DD-PBE0 on HSE06 geometries predicts that a substitutional copper atom in Ge (at the measured lattice, charge -1, spin 1, about C3v symmetry, nucleus: Ge with 4 Ge at 2.44 to 2.45 Å, 3.96 Å from the atom with the most spin, mean of 3 alike) (remark: the ground state is unsure; probably depends on the cell's size; sensitive to the k-mesh; the isotropic part lacks core polarization) has an isotropic ⁷³Ge hyperfine constant of -1.91 MHz and a ⁷³Ge axial hyperfine parameter b (defined by A∥ = a + 2b) of -0.53 MHz. PBEsol on HSE06 geometries predicts that cobalt in an interstitial position in zinc-blende Si0.5Ge0.5 (an ordered alloy, charge 0, spin 3/2, about Td symmetry, nucleus: Ge with 4 Si at 2.40 Å, 4.81 Å from the atom with the most spin, mean of 4 alike) (remark: not a gapped ground state in this method; the isotropic part lacks core polarization) has an isotropic ⁷³Ge hyperfine constant of -3.49 MHz and a ⁷³Ge axial hyperfine parameter b (defined by A∥ = a + 2b) of -0.04 MHz. hybrid DFT (HSE06) gives copper on the germanium site in rutile GeO2 (charge -2, spin 1/2, about C2h symmetry, nucleus: Ge with 6 O at 1.80 to 1.93 Å, 2.83 Å from the atom with the most spin, mean of 2 alike) (remark: the isotropic part lacks core polarization) an isotropic ⁷³Ge hyperfine constant of 3.65 MHz and a ⁷³Ge axial hyperfine parameter b (defined by A∥ = a + 2b) of 0.10 MHz. r²SCAN on HSE06 geometries predicts that Ge on Si's site next to interstitial Li in α-quartz SiO2 (space group P3221) (charge 0, spin 1/2, about C1 symmetry, nucleus: Ge with 4 O at 1.78 to 2.01 Å, part of the defect and with the most spin) (remark: this charge is never the stable one; the isotropic part lacks core polarization) has an isotropic ⁷³Ge hyperfine constant of -804 MHz and a ⁷³Ge axial hyperfine parameter b (defined by A∥ = a + 2b) of -12.7 MHz. hybrid DFT (HSE06) predicts that the germanium–boron complex (Ge_Si–B_Si) in beta-Si3N4 (space group P6_3/m, no. 176) (charge 0, spin 1/2, about Cs symmetry, nucleus: Ge with 4 N at 1.81 to 1.89 Å, part of the defect, 1.89 Å from the atom with the most spin) (remark: the isotropic part lacks core polarization) has an isotropic ⁷³Ge hyperfine constant of 14.8 MHz and a ⁷³Ge axial hyperfine parameter b (defined by A∥ = a + 2b) of 0.61 MHz.